Computed values

[r2SCAN+rVV10] CrCuMn2O4F4 (space group Immm): net spin moment = 0.9 μB/atom
[vdW-DF] corundum-type V2O3 (space group R-3c): net spin moment = 0.8 μB/atom
[DFT-r2SCAN] Gd2O2Te (space group I4/mmm): net spin moment = 2.8 μB/atom
[DFT (LDA)] Fe7Ni2, (0001) thin film, about 7 Å thick ({111} on the underlying cubic axes), with Mn for the outermost Fe: net spin moment = 2.3 μB/atom
[DFT-r2SCAN] Ni2Co5Ru3 (space group Amm2): net spin moment = 1.1 μB/atom
[DFT-r2SCAN] (100)-oriented LiGdO2 surface (space group Pnma), 11.3 Å film: net spin moment = 1.8 μB/atom
[DFT-r2SCAN] Co4NiIn5 (space group P4/mmm): net spin moment = 0.3 μB/atom
[DFT-r2SCAN] (010)-oriented TiVO4 surface (space group Imm2), 5.6 Å film: net spin moment = 0.2 μB/atom
[HSE12] MnPd2O6 (space group P-31m), ultrathin sheet, 2 layers: net spin moment = 0.3 μB/atom
[HISS] Fe6CoGe (space group C2/m): net spin moment = 2.4 μB/atom
[DFT-PBEsol] (0001)-oriented NpPd3 surface (space group P63/mmc), 16.5 Å film: net spin moment = 0.9 μB/atom
[HISS] (100)-oriented Mn2Ga5 surface (space group P4/mbm), 4.3 Å film: net spin moment = 1.2 μB/atom
[DFT-r2SCAN] (11-20)-oriented BaMoF6 surface (space group R-3), 15.9 Å film: net spin moment = 0.2 μB/atom
[HISS] (11-20)-oriented Cr2TaNbC4 surface (space group R-3m), 7.7 Å film: net spin moment = 0.6 μB/atom
[DFT-r2SCAN] BaCuCrTe3 (space group P21/m): net spin moment = 0.5 μB/atom
[DFT (LDA)] L10 FeNi (space group P4/mmm): net spin moment = 1.6 μB/atom; vs experiment: Fe0.5Ni0.5 (alloy, Fm-3m): saturation moment per atom = 1.56 μB (single crystal, 300 K, disordered, volume magnetization)
[AM05] (11-20)-oriented Co3PtCu3 surface (space group R3m), 6.4 Å film: net spin moment = 0.8 μB/atom
[PBEsol+SOC] Cs2RhF4Cl2 (space group I4/mmm), (100) surface, 3.5 Å film: net spin moment = 0.1 μB/atom
[DFT-PBEsol] (110)-oriented Fe4Pt surface (space group I4/m), 13.8 Å film: net spin moment = 2.3 μB/atom
[DFT-r2SCAN] Mn4AlC2As (space group P-6m2): net spin moment = 1.1 μB/atom
[DFT-PBEsol] (110)-oriented HoOH surface (space group F-43m), 3.7 Å film: net spin moment = 1.3 μB/atom
[HSE12s] MnGe2 (space group Fmmm): net spin moment = 1.1 μB/atom
[SOGGA] ScMnSi, (100) thin film, about 8 Å thick (on the ordered crystal's own axes), with V for the outermost Mn: net spin moment = 0.1 μB/atom
[r2SCAN+rVV10] MnGeCl4 (space group C2/m): net spin moment = 0.8 μB/atom
[DFT-r2SCAN] (001)-oriented EuHfS3 surface (space group Pnma), 12.9 Å film: net spin moment = 1.4 μB/atom
[r2SCAN+rVV10] (001)-oriented Ti2Fe surface (space group I4/mmm), 9.4 Å film (remark: doubtful): net spin moment = 0.0 μB/atom
[DFT-r2SCAN] Co2Al (space group Cmmm): net spin moment = 0.9 μB/atom
[DFT-HSE06] MnRu2RhGa2 (space group C2/m) (remark: not the ground state): net spin moment = 0.6 μB/atom
[BEEF-vdW] FeAu2Zn (space group Fm-3m): net spin moment = 0.7 μB/atom
[HSE12s] Mn2FePtPd8 (space group Cm): net spin moment = 1.3 μB/atom
[DFT-PBEsol] U2SbN2 (space group P-3m1): net spin moment = 0.6 μB/atom
[DFT-r2SCAN] Fe4CoGa (space group P4/mmm): net spin moment = 2.0 μB/atom